First-principles data

PBEsol gives B6 Hf2 Zr1 (P6/mmm, hexagonal) a compression modulus of 261 GPa.
PET-MAD-S 1.6 (machine-learned potential) predicts that Cd1 Pb4 Te5 (I4/m, tetragonal) has a compression modulus of 39 GPa.
r²SCAN predicts that GaAl6P4As3 (R3m) has a compression modulus of 83 GPa.
PET-MAD-S 1.6 (machine-learned potential) gives B1 Ca1 N2 Na1 (I-4m2, tetragonal) a compression modulus of 58 GPa.
SevenNet-0 (machine-learned potential) predicts that Br5 Ca2 Cl1 Li2 (P1, triclinic) has a compression modulus of 18 GPa.
rVV10 gives Br1 I1 Nb1 O1 (P1, triclinic) a compression modulus of 31 GPa.
MACE-MPA-0 (machine-learned potential) predicts that Ba1 Hf2 La1 O5 (P4/mmm, tetragonal) has a compression modulus of 160 GPa.
PET-MAD-S 1.6+D3(BJ) (machine-learned potential) gives Al1 F1 Hg1 S1 (P3m1, trigonal) a compression modulus of 20 GPa.
In the lab, CdS (hexagonal, P63mc) shows a bulk modulus of 59 GPa (293 K, polycrystal average from single-crystal data). Stillinger-Weber (force field) gives zinc blende CdS (F-43m, cubic) a compression modulus of 61 GPa.
PBEsol predicts that Cu2 S2 Se2 Si1 Zn1 (C2, monoclinic) has a compression modulus of 82 GPa.
MACE-MPA-0 (machine-learned potential) gives HfScAg8 (P4/m) a compression modulus of 96 GPa.
PET-OMat-S+D3(BJ) (machine-learned potential) gives In3GaTe2Se2 (Cm) a compression modulus of 24 GPa.